Computed values

Crystal; Space group; Theory; Remark; Heat of formation [eV/atom]
SrAs2; P2_1/m; DFT-HSE06; doubtful: it includes the strain energy of another functional's geometry; -0.8